DFT results

Formula & Symmetry & System & Theory & Calculated bandgap [eV] & observed \\
\hline
Mg2Si3O8 & C2/m & (110) surface, 14.2 Å film & r2SCAN & 5.1 & - \\
KAlSe2 & C2/c & - & MN12-SX & 3.4 & - \\
Al2BaS4 & I422 & - & HSE06 & 4.9 & Al2BaS4 (cubic, Pa-3): band gap 4.1 eV \\
N4Si2Sn & P21/m & - & PBEsol+D3 & 2.2 & - \\
CdB2 & P6/mmm & - & HSE06 & 0.0 & - \\
(010) As2STi5 surface & Pbam & 15.1 Å film & rMS-RPBEl & 0.0 & - \\
NiRh5 & - & (110)-oriented slab, about 8 Å thick ({100} on the underlying cubic axes) & PBEsol & 0.0 & - \\
Au5Cu & Amm2 & - & r2SCAN & 0.0 & - \\
IrLaZn & - & (11-20)-oriented slab, about 11 Å thick, with Ru for the outermost Ir & HSE06 & 0.0 & - \\
(100) NbSnTa surface & I4mm & 5.3 Å film & LDA & 0.0 & - \\
(11-20) Ag3Al2Cu2 surface & R3m & 4.2 Å film & r2SCAN & 0.0 & - \\
BaPdS2 & Cmcm & (110) surface, 5.7 Å film & HSEsol & 1.7 & - \\
Ge2Ru3W & P4/mmm & - & PBEsol & 0.0 & - \\
AgNi2Sn & Ama2 & - & r2SCAN+SOC & 0.0 & - \\
Cs3KRb2S6 & Imm2 & - & DD-r2SCANH & 4.2 & - \\
(100) Ag2S2SnTe surface & Cmc21 & 18.4 Å film & HSE06 & 1.6 & - \\